gas-phase dissociative ionization e⁻ + RuCpMe(CO)2 → RuCpMe(CO)⁺ + CO + 2 e⁻ / ωB97M-V//ωB97X-D3(BJ) (remark: not checked against measurements) / thermochemical onset at 0 K: 9.15 eV